alpha-GeSe (Pnma), substitutional Nb on the Ge site (Nb_Ge) | HSE06 | nearest-neighbour Nb–Se distance, charge state -1 2.61 Å | Nb displacement from the ideal lattice site, charge state -1 0.84 Å
Si₂N₂O/Si(001) interface with a nearby oxygen vacancy, 1.8 Å inside amorphous Si₂N₂O from interface 2, site with 2 bonds to Si, E_F set at E_V of Si, exchange with O₂ molecules | HISS (remark: one site in one model; the defect moves or rebonds away from this site; not checked against measurements) | formation energy, charge state 0 5.34 eV
4H-SiC (P6₃mc), substitutional Be on the Si site neighboring substitutional Ti on the Si site (Be_Si–Ti_Si), 4H polytype, charge -1, spin 1/2, on the hexagonal site of Si and the quasi-cubic site of Si, about C1 symmetry, nucleus: Si with 4 C at 1.86 to 1.90 Å, 1.86 Å from the atom with the most spin, the 3rd highest in isotropic coupling's size of 3 such | DD-PBE0 on HSE06 geometries | N↑ − N↓ in the atom's Voronoi cell 0.005 electrons
reaction H2O* + O* → 2 OH* on Ru/Si-terminated CsCl-type RuSi(110) precovered with 14.4 Si per nm², 0.97 nm² of surface per periodic cell | rev-vdW-DF2 (remark: this method missed its lab check on clean surfaces' barriers; the surface itself rearranges; it binds differently on the clean surface) | E_TS(covered) − E_TS(clean), both relative to the gas phase -0.93 eV
PtAl₂ (Fm3̄m), suspended (110)-oriented film, 1.46 nm in thickness,, 7-layer slab | PBEsol on rescaled r2SCAN geometries | DOS at E_F 0.424 states/(eV atom)
GaN, substitutional Pd on the Ga site (Pd_Ga), charge +1, spin 1, about C3v symmetry, nucleus: Ga with 4 N at 1.93 to 1.98 Å, 3.18 Å from the atom with the most spin, mean of 3 alike | DD-PBE0 on HSE06 geometries (remark: the isotropic part lacks core polarization) | Fermi contact term for ⁶⁹Ga -17.2 MHz | Ga-69 dipolar hyperfine constant A_dip (A∥ = A_iso + 2A_dip) 0.47 MHz
TiAl₃ (I4/mmm), D022 structure, shear on the (001) plane in the [110] direction, remaining stresses relaxed to zero | PBEsol (remark: the same calculation in r2SCAN missed its lab check; in r2SCAN an instability sets in before the peak) | ideal shear strength (ISS) taken as the first peak in true stress 15.9 GPa
In-La codoped zincblende AlN with 4.17% and 4.17% of the cations replaced, respectively, fully relaxed, single Al₄₄In₂La₂N₄₈ SQS | r2SCAN (remark: not checked against measurements) | cell length a 4.445 Å
TaN (Fm3̄m), suspended (100)-oriented film, 1.1 nm in thickness,, 5-layer slab at 300 K, current in the [001] direction | PBEsol + non-self-consistent spin-orbit coupling on rescaled r2SCAN geometries (remark: not checked against measurements) | G_ball/W 14.1 G₀/nm | specific ballistic conductance G_b/A 1.00 ×10¹⁵ S/m² | bulk-normalized ballistic conductance per area 0.709 | relative conductivity σ/σ_bulk (constant-τ approximation, same τ for both) 0.498
a free-standing (001) film of 6 cation layers cut from monoclinic (P21/c) HfO2, 2×1 cell, bare, doped with 1 Ta for Hf and 1 N for O per 53 Å² cell, dopants in the second cation layer | r2SCAN on r2SCAN+rVV10 geometries (remark: not checked against measurements) | energy of solution with monoclinic TaON as reactant and monoclinic HfO₂ as product 0.415 eV per Ta | change in vacuum-level offset upon doping (face nearer the dopants minus far face) -0.22 eV
Be-doped SiGe (F-43m, 7.3×10²⁰ cm⁻³, 3.12% of Ge sites substituted), ordered alloy, neutral dopants in a periodic supercell, undoped r2SCAN lattice parameters, without SOC | LAK on r2SCAN geometries (remark: not checked against measurements) | rigid-band E_V − E_F of the undoped host at the same hole density 0.442 eV | density of states at the Fermi energy for a rigid-band model of the pristine host with equal hole density 5.6e+21 per eV per cm³
interstitial O in the Al₂O₃/Ge(001) interface region, 0.1 Å into the amorphous Al2O3 from interface 2, the lower (001) face of Ge against Al2O3, bonded to 1 Al + 2 Ge at charge 0, bonded to 2 Ge at charge -2 | TASK (remark: one site in one model; includes a wider rearrangement of the stack; its rebonding leaves an atom further out short of a bond; the defect moves or rebonds away from this site; not converged with the cell's size; the same calculation in HSE06 missed its lab check) | effective correlation energy U_eff at charge state -1 -1.65 eV
reaction RhCl(CO)2* + Si* → Rh(CO)2* + SiCl* on Si-terminated MnP-type RhSi(011) (axes b < a < c) precovered with 12.6 Si per nm², 1.58 nm² of surface per periodic cell | r2SCAN+rVV10//rev-vdW-DF2 (remark: the same calculation in rev-vdW-DF2 missed its lab check on clean surfaces' barriers; the search may have missed a lower arrangement of the layer) | E_TS(covered) − E_TS(clean), both relative to the gas phase 0.38 eV
NH₂-terminated α-cristobalite SiO₂(101) (4.9 NH₂/nm²), gain peak (mostly the antisymmetric N-H stretch of NH2 bonded to Si) in the infrared difference spectrum (after less before, reacting groups only, field normal to the surface, 20 cm-1 line width) of the step N-H* + HfCl4 → N-HfCl3* + HCl, cell covering 1.6 square nanometres | r2SCAN+rVV10 (remark: not checked against measurements; one of several forms of this termination; the product may have lower forms) | gain in integrated IR intensity per cell, taken as that of one line of matching height 3.1 km/mol
aqueous cleavage of the Si-O bond of Si(OH)3-OAs(OH)2 (a cluster model of arsenic-doped oxide) by H3PO4 with H3O⁺, associative mechanism, 3 additional explicit waters, preformed etchant complex at 1 mol/L | r2SCAN-D4/SMD//B3LYP-D4 (remark: this method missed its lab check; a structure keeps a stray imaginary mode) | ΔG(separated reactants → reactant complex) at 25 °C 5.8 kJ mol⁻¹
clean InP(110), reaction Zn(CH3)2(g) → ZnCH3* + CH3* (dissociative adsorption; ZnCH3 goes to the P atom and CH3 to the In atom) at two top atoms that face each other across a trough (bare In and bare P), 1.47 nm² cell | r2SCAN+rVV10 | Zn-P bond length of the newly formed bond in the product 2.28 Å | C-In bond length of the newly formed bond in the product 2.22 Å
gaseous CoCp(PMe3), name: (cyclopentadienyl)(trimethylphosphine)cobalt | binary-encounter-Bethe (BEB) theory on G0W0 levels//ωB97X-D3(BJ) (remark: not checked against measurements) | rate coefficient for ionization by electron impact (Maxwell–Boltzmann distribution, k_BT_e = 2 eV) 2e-15 m³/s | rate coefficient for ionization by electron impact (Maxwell–Boltzmann distribution, k_BT_e = 3 eV) 1e-14 m³/s | rate coefficient for ionization by electron impact (Maxwell–Boltzmann distribution, k_BT_e = 5 eV) 5.1e-14 m³/s | rate coefficient for ionization by electron impact (Maxwell–Boltzmann distribution, k_BT_e = 10 eV) 2.3e-13 m³/s
HfSiO₄ (I4₁/amd), substitutional Co on the Hf site (Co_Hf), overall spin moment 5 μB when the defect charge is 0, 4 μB when it is -1 | DD-r2SCAN | acceptor ionization energy (-/0) 1.62 eV | E_c − ε(-/0) 6.96 eV
β-Ga₂O₃ (C2/m), substitutional Cd on the Ga site (Cd_Ga), octahedral Ga site, -1 charge state, free-carrier scattering neglected, defect concentration 1×10²⁰ cm⁻³ | PBEsol (partly with r2SCAN force constants) + T-matrix and Boltzmann transport (remark: the same calculation in r2SCAN missed its lab check on dopants that give free carriers; the defect's scattering is probably a little low) | avg. phonon-defect relaxation rate 1/τ_def (f = 1.5 THz) 2.7 ns⁻¹ | avg. phonon-defect relaxation rate 1/τ_def (f = 2 THz) 29 ns⁻¹ | avg. phonon-defect relaxation rate 1/τ_def (f = 3 THz) 63 ns⁻¹ | avg. phonon-defect relaxation rate 1/τ_def (f = 4 THz) 67 ns⁻¹ | avg. phonon-defect relaxation rate 1/τ_def (f = 6 THz) 59 ns⁻¹
reaction Ti(N(CH3)2)3(Cp)* → Ti(N(CH3)2)2(Cp)* + N(CH3)2* on Si-terminated C54-TiSi2(111) precovered with 13.2 H per nm², 1.82 nm² of surface per periodic cell | rev-vdW-DF2 (remark: this method missed its lab check on clean surfaces' barriers; the surface itself rearranges; the layer rearranges into a lower form than its reference; counts from the reactant's rearranged layer; the top may be too high, as its layer is in a higher form than the reactant's; the search may have missed a lower arrangement of the layer; may include a further rebuilding of the surface) | E_a from the adsorbed reactant 1.06 eV
HfZrO4 (Pc), La on Zr's site next to a vacancy of O, on the O site with 1 Hf + 2 Zr neighbours at a mean 2.11 Å, net spin 0 μB at charge -1 and 1 μB at charge -2 | HISS (remark: one charge is never the lowest (negative U); such values missed their lab check) | relaxation energy in charge state -1, from the equilibrium geometry of charge state -2 0.94 eV | Huang–Rhys factor on the q = -1 potential energy surface, starting from the q = -2 structure 24 | effective phonon energy ħΩ in charge state -1, along the -1/-2 configuration coordinate 32 meV | relaxation energy in charge state -2, from the equilibrium geometry of charge state -1 0.82 eV | Huang–Rhys factor on the q = -2 potential energy surface, starting from the q = -1 structure 21 | effective phonon energy ħΩ in charge state -2, along the -1/-2 configuration coordinate 31 meV
Ga substituting for Ag at the Σ9 (221)[11̄0] symmetric tilt grain boundary in fcc Ag, coverage of 1 Ga per 0.51 nm² of grain boundary, strained in tension perpendicular to the boundary at 0 K without Poisson contraction, 80-site bicrystal supercell with a smallest lateral dimension of 5.8 Å and boundaries separated by 14 Å | PBEsol (remark: not checked against measurements; a rearranged structure's, as it gave way in part first, so it may depend much on the loading steps; usually a few % past an instability) | ideal strength in tension, taken as the highest normal stress 9.1 GPa
Σ = 3 [11̄0] symmetric tilt boundary on (111) in face-centered cubic Au, pulled perpendicular to the grain boundary at fixed cross-section and 0 K, 12-site bicrystal cell, 2.9 Å across at minimum, grains 14 Å thick, energy cutoff of 450 eV | PBEsol (remark: not checked against measurements; usually a few % past an instability) | ideal strength in tension, taken as the highest normal stress 15.0 GPa
HCN on the Al-precovered (14.3 atoms nm⁻²), Al/Co-terminated CoAl(110) surface, 0.91 nm² of surface per periodic cell | rev-vdW-DF2 (remark: this method missed its lab check on clean surfaces) | adsorbate binding energy (negative = attractive) -1.70 eV | ΔE_ads relative to the clean surface (positive = weaker adsorption) 0.59 eV
gaseous SnMe3(NSi2H6), name: (disilylamido)trimethyltin | binary-encounter-Bethe (BEB) theory on Hartree-Fock orbitals with an ωB97M-V threshold (remark: this method missed its lab check) | maximum total electron ionization cross section σ_max 22.4 Å²
gas-phase dissociative electron attachment e⁻ + Ti(MeCp)H3 → TiH3 + MeCp⁻ | CCSD(T)//ωB97X-D3(BJ) (remark: not checked against measurements; some of this molecule's thresholds have a large triples correction) | 0 K thermochemical limit for the reaction 2.63 eV
breaking of the Si-N bond by OH⁻(aq) in SiN_x modeled as the cluster SiF₃-NHSiF₃, 3 added explicit waters, c(etchant) = 1 mol/L, along the associative path | r2SCAN-D4/SMD//B3LYP-D4 (remark: this method missed its lab check) | ΔG(separated reactants → reactant complex) at 25 °C -35.7 kJ mol⁻¹ | Gibbs energy change at 25 °C on going from the separated reactants to transition state 1 (Si-O formation accompanied by 2 H transfers) -6.5 kJ mol⁻¹ | Gibbs free energy of the first intermediate (adduct) relative to the separated reactants at 25 °C -99.0 kJ mol⁻¹ | relative free energy at 25 °C of the adduct formed as the second intermediate, with the sum of the isolated reactants set to zero -60.6 kJ mol⁻¹ | relative Gibbs energy of transition state 3 (Si-N cleavage and 2 H transfers, separated reactants = 0, 25 °C) -27.5 kJ mol⁻¹ | Gibbs energy ΔG of the post-reactive complex relative to the reactants at infinite separation (25 °C) -112.2 kJ mol⁻¹
Ge(111), with one H on each top Ge atom, band of the Ge-H stretch of GeH bonded to three Ge (the lower in wavenumber of 2 such; 2 modes per cell) at the reacting site after the step Ge-H* + SiMe3(NMe2) → Ge-SiMe3* + HNMe2, 1.2 nm² cell | PBEsol (remark: the product may have lower forms) | mean harmonic wavenumber weighted by IR intensity 1962 cm^-1
amorphous In-Ga-Zn oxide (In:Ga:Zn = 1:3:6), O atom (bonded to 1 In, 1 Ga and 1 Zn at 1.84 to 2.12 Å) (the higher in coupling of 2 such), defect-free, quenched sample 5 | HSE06 on r2SCAN geometries (remark: such values missed their lab check; a learned potential made the glass) | ¹⁷O quadrupole coupling constant (C_Q) 5.37 MHz
hexagonal La₂O₃, substitutional Al on the La site neighboring an O-site vacancy (Al_La–V_O), charge state -2, S = 1, O site with 4 La neighbors at 2.39 Å on average, approximate C1 symmetry | r2SCAN on HSE06 geometries (remark: the ground state is unsure; probably depends on the cell's size) | spin population summed over all Al atoms 0.00 electrons | spin population summed over all La atoms 1.19 electrons | spin population summed over all O atoms 0.81 electrons
third intermediate in the aqueous cleavage of the Si-O bond of Si(CF3)(OH)2-OSiH3 (a cluster model of a low-k film or a silane's monolayer) by water, 3 further explicit waters, in pure water, associative path; at this point: adduct | ωB97M-V/SMD//B3LYP-D4 | Wiberg bond index of the Si–O bond to the leaving group 0.37 | IAO charge on the central Si atom 1.74 e | charge of the departing O atom in the intrinsic atomic orbital basis -0.85 e
CuAl₂ (I4/mcm), Ca diffusion by exchange with a vacancy, substitutional on the Al site, paired with an Al vacancy, chemical potentials limited by the elemental phases or spontaneous vacancy formation, competing compounds neglected | optB86b-vdW on r2SCAN geometries (remark: the same calculation in r2SCAN missed its lab check; an upper bound; diffusion in real samples may be far faster) | activation energy for diffusion including vacancy formation in the copper-rich limit 1.59 eV | activation energy for diffusion including vacancy formation in the aluminum-rich limit 1.83 eV